DFT results

| compound | case | method | remark | result |
|---|---|---|---|---|
| bilayer of H-WSTe (S-W-Te from the bottom) midway between AbA BaB and AbA CbC stacking | stacking listed bottom to top, anions in uppercase | optB86b-vdW | not checked against measurements; rough, as the gap is nearly or fully closed | electrostatic potential step (vacuum above minus below) 2590.4 mV |
| solid Ga2(C5H10N)2(Me)4 (C5H10N has SMILES [NH-]C1CCCC1) | molecular crystal, space group P21, hypothetical packing copied from the Al analogue | rev-vdW-DF2 | - | mean Ga-C bond length 1.983 Å; mean Ga-N bond length 2.034 Å; shortest intermolecular C-H contact 2.59 Å; shortest intermolecular H-H contact 2.16 Å; shortest intermolecular N-C contact 3.62 Å |
| hydroxylated monoclinic ZrO2(-111), with 4.5 bridging OH per nm² | Zn atom (bonded to 2 C, and to 2 O of the surface) of intact adsorbed ZnEt2, coverage 0.75 per nm² | HSE06 ΔSCF on r2SCAN+rVV10 geometries | not checked against measurements; a bond of the surface opens | core-level Zn 2p3/2 binding-energy shift (relative to Zn bonded to 2 C in gaseous ZnEt2) -2.78 eV |
| clean Mo(110) surface | Ta atom (bonded to 5 F, and to Mo of the surface) of intact adsorbed TaF5, surface coverage 0.89 nm⁻² | r2SCAN ΔSCF on r2SCAN+rVV10 geometries | its lab check passed, but had no case like this; partly dissociated, with a bond stretched by over 18%; its calibration, in a metal, may not carry over; less sure for a transition metal in a compound | core-level Ta 4f7/2 binding energy (from the Fermi level, calibrated to one measured line) 24.85 eV |
| pristine β-Si3N4(10-10) | surface N atom (bonded to 3 Si; 2.0 Å below the adsorbate-free surface's top heavy atom; one of 3 alike) beside intact adsorbed EtOH, surface coverage 0.76 nm⁻² | r2SCAN on r2SCAN+rVV10 geometries | a bond of the surface opens | Bader charge of N (ground state) -2.32 e; Bader charge of N (with the core hole, counting its charge) -1.75 e; range of the initial-state N 1s shifts over the like atoms (highest less lowest) 0.32 eV |
| non-crystalline In–Ga–Zn oxide with [In]:[Ga]:[Zn] = 2:1:3 | O atom (bonded to 2 In, 1 Ga and 1 Zn at 1.84 to 2.36 Å), pristine structure from quench run 5 | LAK on r2SCAN geometries | such values missed their lab check; a learned potential made the glass | quadrupole coupling C_Q of ¹⁷O 2.29 MHz |
| amorphous oxide of In and Ga in the atomic ratio 1:5 | O atom (bonded to 1 In and 2 Ga; 3.39 Å from the defect) (the higher in coupling of 2 such) at interstitial H (charge -1; as a hydroxyl; nearest metals Ga at 2.6 Å, Ga at 2.6 Å, Ga at 2.7 Å, Ga at 2.8 Å and Ga at 3.0 Å) | HSE06 on r2SCAN geometries | such values missed their lab check; a learned potential made the glass; metals trap two of the electrons, and in HSE06 such forms are almost never as stable as charge +1; includes a lasting rearrangement of the glass | quadrupole coupling C_Q of ¹⁷O 4.53 MHz |
| reaction Ni(tmeda)Cl2* + AlI3* → Ni(tmeda)Cl* + AlClI3* on Al-terminated Ni2Al3(10-11) | tmeda: tetramethylethylenediamine | harmonic transition-state theory on optB88-vdW//rev-vdW-DF2 | the same calculation in rev-vdW-DF2 missed its lab check on barriers; further bonds break past the saddle | log10 of the forward rate constant in s⁻¹ (200 °C, per site at unit coverages) 9.9; log10 of the forward rate constant in s⁻¹ (300 °C, per site at unit coverages) 10.4; log10 of the forward rate constant in s⁻¹ (400 °C, per site at unit coverages) 10.8 |